Ag$_5$Cl$_{12}$Cr$_2$ (space group C2/m, No. 12)
functional: r²SCAN+U
E$_f$: -0.92 eV/atom

CuPt$_4$Sb$_3$Y$_2$ (space group P-4m2, No. 115), 121Sb Mössbauer spectroscopy
functional: r2SCAN
mean IS (vs. InSb): 2.65 mm/s